DFT results

Within r2SCAN+rVV10, TlBiSnCl6 in P42nm, tetragonal is found to have an average volume of thallium atoms by Bader partitioning of 31.7 Å3, an average volume of bismuth atoms by Bader partitioning of 20.6 Å3, an average volume of tin atoms by Bader partitioning of 22.4 Å3 and an average volume of chlorine atoms by Bader partitioning of 34.7 Å3. K2CeSi6O15 in C2/c, monoclinic was studied in r2SCAN, where its average volume of potassium atoms by Bader partitioning equals 20.1 Å3, its average volume of cerium atoms by Bader partitioning equals 15.9 Å3, its average volume of silicon atoms by Bader partitioning equals 2.8 Å3 and its average volume of oxygen atoms by Bader partitioning equals 17.7 Å3. Within r2SCAN, TlBiMg2O6 in R3, rhombohedral is found to have an average volume of thallium atoms by Bader partitioning of 15.8 Å3, an average volume of bismuth atoms by Bader partitioning of 13.2 Å3, an average volume of magnesium atoms by Bader partitioning of 4.7 Å3 and an average volume of oxygen atoms by Bader partitioning of 13.8 Å3. Within r2SCAN+rVV10, BaSn2O3 in C2/m, monoclinic is found to have an average volume of barium atoms by Bader partitioning of 24.9 Å3, an average volume of tin atoms by Bader partitioning of 23.8 Å3 and an average volume of oxygen atoms by Bader partitioning of 15.0 Å3.